[EAM (force field)] Pd3Cu2 (R-3m), at 8 GPa: lowest optical phonon at the zone centre (negative if imaginary) = 54.05 cm⁻¹
[DFT (LDA)] BaCdOSe (P63mc, #186), +1.5% biaxial strain in the (0001) plane: lowest optical phonon at the zone centre (negative if imaginary) = 44.78 cm⁻¹, mean electronic relative permittivity = 5.841, long-wavelength refractive index (mean over directions) = 2.417, birefringence (extraordinary less ordinary index) = -0.301